We ran DD-r2SCANH on H4Hg2N2BrCl (space group Pmm2, #25) and found that its computed band gap Eg is 4.45 eV.